Computed values

At the RPBE level, a sheet of Zr2Sn2SeS7 shows a calculated energy band gap of 0.3 eV.